Calculated properties

| Crystal | Space group | Case | Theory | Remark | Result |
|---|---|---|---|---|---|
| Ni(PF3)3 adsorbate on the NiAl(110) slab with mixed Al–Ni termination and a pre-existing adlayer of 4.9 Al(CH3) units per nm² | - | lateral cell area: 1.64 nm² | RPBE//rev-vdW-DF2 | the same calculation in rev-vdW-DF2 missed its lab check on clean surfaces | E_f (vs. Ni(s), HF(g), PH3(g), H2(g)) -2.82 eV; ΔE_ads relative to the clean surface (positive = weaker adsorption) 1.23 eV |
| amorphous 2:2:1 indium-gallium-zinc oxide | - | O atom (bonded to 3 In; to 3 In and 1 Zn without the defect; 3.91 Å from the defect) at interstitial H (charge +1; as a hydroxyl; nearest metals Zn at 2.5 Å, Zn at 2.7 Å, Ga at 2.8 Å, In at 2.8 Å and In at 2.9 Å) | HSE06 on r²SCAN geometries | such values missed their lab check; a learned potential made the glass | ¹⁷O quadrupole coupling constant (C_Q) 4.82 MHz |
| the gas-phase reaction GeMe(NH2)3 → GeMe(NH2)2 + NH2 | - | - | a collision-limit estimate on PBE0-D3(BJ) | not checked against measurements | common logarithm of an upper bound on the high-pressure-limit rate constant in s⁻¹ at 200 °C -19.8; common logarithm of an upper bound on the high-pressure-limit rate constant in s⁻¹ at 300 °C -13.1; common logarithm of an upper bound on the high-pressure-limit rate constant in s⁻¹ at 400 °C -8.3 |
| Cd + Re system (two neutral atoms in free space) | - | energetically lowest electronic state obtained | scalar-relativistic r²SCAN | - | excitation energy from the lowest to the next electron configuration found at 0.9 Å 0.51 eV; excitation energy from the lowest to the next electron configuration found at 1 Å 0.84 eV; excitation energy from the lowest to the next electron configuration found at 1.3 Å 0.81 eV; excitation energy from the lowest to the next electron configuration found at 1.4 Å 0.17 eV; excitation energy from the lowest to the next electron configuration found at 1.5 Å 0.03 eV; excitation energy from the lowest to the next electron configuration found at 1.6 Å 0.13 eV |
| gas-phase ion-pair formation e⁻ + Si(NMe2)(OH) → Si(NMe2)⁺ + OH⁻ + e⁻ | - | - | CCSD(T)//ωB97X-D3(BJ) | not checked against measurements | 0 K thermochemical limit for the reaction 9.76 eV |
| one V atom on free-standing monolayer 1T-ZrS2 with one S vacancy in the upper face | - | - | RPBE on r²SCAN+rVV10 geometries | the same calculation in r2SCAN+rVV10 missed its lab check | E_sheet + E_free atom − E_sheet+atom at the most stable site 3.84 eV; saddle-point energy for permeation relative to the free atom -1.50 eV; lowest-energy-site energy with respect to an adatom on the pristine monolayer -0.17 eV; energy difference between the penetration transition state and an adatom on the pristine sheet, positive if the transition state is higher 2.17 eV |
| wurtzite ZnO | P6_3mc, No. 186 | Si_Zn, trigonal C_3v center, charge q = +2 | RPBE at r²SCAN's lattice | - | average Si–O bond length over 4 bonds to the defect Si 1.668 angstrom |
| (0001) face of beta-Si3N4 bearing 6.0 NH2 and 6.0 NH species per square nanometre | - | Si atom (in C4H11NSi; bonded to 2 H and N, and to N of the surface) of the adsorbed product of the step N-SiH2(NEt2)* + H → N-SiH2(NEtCHMe)* + H2 (earlier: SiH2(NEt2)2 binds at N-H and loses NEt2 as HNEt2), adsorbate coverage of 0.67 per nm² | r²SCAN+rVV10 | the product may have lower forms | bond length d(Si-H) 1.49 angstrom; bond length d(Si-N) 1.75 angstrom; Si(adsorbate)-N(surface) bond distance 1.70 angstrom; z coordinate relative to the highest non-hydrogen atom of the slab without adsorbate 1.6 angstrom |